Simulation summary

When ordered Ta0.75Nb0.25Zn2 (P3m1, No. 156) is calculated with r2SCAN, the spectral width of the indefinite-permittivity range is 0.00 eV and the average interband ε₂ between 800 and 2500 nm is 45.

When LaYNiRh (Amm2, No. 38) is calculated with r2SCAN, the spectral width of the indefinite-permittivity range is 0.00 eV and the average interband ε₂ between 800 and 2500 nm is 30.

We ran r2SCAN on CuIn4 (P4/mmm, No. 123) and found that its spectral width of the indefinite-permittivity range is 0.00 eV and its average interband ε₂ between 800 and 2500 nm is 50.

We ran r2SCAN on Ta2WAu (Cmmm, No. 65) and found that its spectral width of the indefinite-permittivity range is 0.00 eV and its average interband ε₂ between 800 and 2500 nm is 44.

When LaAg3Ga (Cm, No. 8) is calculated with r2SCAN, the spectral width of the indefinite-permittivity range is 0.00 eV and the average interband ε₂ between 800 and 2500 nm is 49.

We ran r2SCAN on AuZnAl (Fddd) and found that its spectral width of the indefinite-permittivity range is 0.00 eV and its average interband ε₂ between 800 and 2500 nm is 40.

We ran r2SCAN on Rh6Ir2Pt (C2/m) and found that its spectral width of the indefinite-permittivity range is 0.00 eV and its average interband ε₂ between 800 and 2500 nm is 72.

When LaIn2Al (P4/mmm, No. 123) is calculated with r2SCAN, the spectral width of the indefinite-permittivity range is 0.00 eV and the average interband ε₂ between 800 and 2500 nm is 33.

We ran r2SCAN on BaCu4Si2 (Cmmm, No. 65) and found that its spectral width of the indefinite-permittivity range is 0.00 eV and its average interband ε₂ between 800 and 2500 nm is 16.

When InGa5 (Cmmm, No. 65) is calculated with r2SCAN, the spectral width of the indefinite-permittivity range is 0.00 eV and the average interband ε₂ between 800 and 2500 nm is 60.

We ran r2SCAN on RbAu4In6 (P-6m2) and found that its spectral width of the indefinite-permittivity range is 0.00 eV and its average interband ε₂ between 800 and 2500 nm is 70.

We ran r2SCAN on SrCuIn (C2/m, No. 12) and found that its spectral width of the indefinite-permittivity range is 0.00 eV and its average interband ε₂ between 800 and 2500 nm is 38.

When Ca2PdIn8 (P4/mmm) is calculated with r2SCAN, the spectral width of the indefinite-permittivity range is 0.00 eV and the average interband ε₂ between 800 and 2500 nm is 61.

When ZnIn5 (P-6m2, No. 187) is calculated with r2SCAN, the spectral width of the indefinite-permittivity range is 0.00 eV and the average interband ε₂ between 800 and 2500 nm is 76.

When YNi2Al2 (I4/mmm, No. 139) is calculated with r2SCAN, the spectral width of the indefinite-permittivity range is 0.00 eV and the average interband ε₂ between 800 and 2500 nm is 32.

We ran r2SCAN on La2Pd4Zn3Ga (P-4m2) and found that its spectral width of the indefinite-permittivity range is 0.00 eV and its average interband ε₂ between 800 and 2500 nm is 42.